compound  space group  case  functional  remark  work function [eV]  measured
ScHfRuCo  F4̄3m, cubic  (110) slab, 4.4 Å thick  DFT (PBEsol)  -  4.0  -
TbPtP  P6̄m2, hexagonal  (112̄0) slab, 4.1 Å thick  LDA+U  -  4.1  -
Sr₂ZnGeN  P2₁/m, monoclinic  (010) slab, 9.4 Å thick  DFT (r2SCAN)  -  3.2  -
karelianite (divanadium trioxide)  -  (101̄1) slab, 7.9 Å thick  DFT (r2SCAN)  doubtful  4.4  V2O3 (R-3c): work function = 4.9 eV (average for clean surface)
TiRhCu₂  I4/mmm, tetragonal  (100) slab, 7.1 Å thick  rVV10  -  4.7  -
Ti₂CoNiSi₂  Pmc2₁, orthorhombic  (010) slab, 13.8 Å thick  hybrid DFT (HSE06)  -  3.6  -
NiCu5  P-3m1  (11-20) surface, 7.5 Å film  DFT (PBEsol)  -  4.5  -
CaLaCo₄As₄  P4/mmm, tetragonal  (101) slab, 3.7 Å thick  PBEsol+SOC  -  4.6  -
silicon monotelluride  -  Ga_Si center in a sheet, sublattice concentration 1/18  DFT (PBEsol)  doubtful  4.5  -
HfZrCN  P3m1, trigonal  (112̄0) slab, 4.8 Å thick  r²SCAN+SOC  -  3.4  -
TiPdNiAl  F4̄3m, cubic  (110) slab, 8.5 Å thick  vdW-DF-cx  -  4.0  -
RhCu₅  -  (010)-oriented film, thickness ≈ 7 Å  vdW-DF3-opt1  -  5.0  -
LaIrAl₂  Cmcm, orthorhombic  (001) slab, 14.6 Å thick  DFT (r2SCAN)  -  3.8  -
TiMo  Pmmn, orthorhombic  (010) slab, 14.1 Å thick  DFT (PBEsol)  -  3.6  -
Sr₂ZnO₂I₂  -  Cl_O center in a sheet, sublattice concentration 1/8  MS-PBEl  doubtful  3.1  -
WMo₃C₄  Pmn2₁, orthorhombic  (100) slab, 4.3 Å thick  DFT (PBEsol)  -  4.4  -
Co2Pt5Ni3  C2/m  (100) surface, 8.1 Å film  DFT (PBEsol)  -  4.9  -
Y₂PdGa  P4/mmm, tetragonal  (110) slab, 4.9 Å thick  HISS  -  3.4  -
Rh3Zn2Al  Cmmm  (010) surface, 6.3 Å film  hybrid DFT (HSE06)  -  4.8  -
Zr₃CuAl₃Si₂  P6̄2m, hexagonal  (101̄0) slab, 11.6 Å thick  optB88-vdW  -  3.4  -
YPdAuAg  I4̄m2, tetragonal  (100) slab, 8.3 Å thick  MS1  -  3.7  -
HfPd₃  R3̄m, rhombohedral  (0001) slab, 11.5 Å thick  r²SCAN+D3(BJ)  -  4.9  -
CuGeSiP₃  -  (010)-oriented film, thickness: approx. 8 Å, indexing: ordered cell, substitution: As for outermost P  DFT (PBEsol)  -  5.0  -
ZrPtSi2  Cmcm  (001) surface, 5.9 Å film  HISS  -  4.3  -
La4Sc  -  (110) film, about 8 Å thick ({100} on the underlying cubic axes), with Lu for the outermost La  hybrid DFT (HSE06)  -  2.8  -
LaPtPdIn  -  (10-10) film, about 8 Å thick  hybrid DFT (HSE06)  -  3.4  -
DyAg₂In  Fm3̄m, cubic  (110) slab, 4.9 Å thick  PBEsol+SOC  -  3.4  -
Hf₂PtSe₄Te₂  -  Sb_Te center (next to 2 Hf and 1 Pt) in a sheet, sublattice concentration 1/10  DFT (PBEsol)  doubtful  4.6  -
germanium carbide  P2/m, monoclinic  freestanding sheet, number of layers: 1  rVV10  -  4.4  -
Ti₂MoAl₃  Cmmm, orthorhombic  (100) slab, 8.1 Å thick  DFT (r2SCAN)  -  4.2  -
Ag5Cu2  I4/mmm  (110) surface, 10.0 Å film  DFT (PBEsol)  -  4.4  -
PdSe  P42/mmc  (101) surface, 9.5 Å film  DFT (PBEsol)  -  5.2  -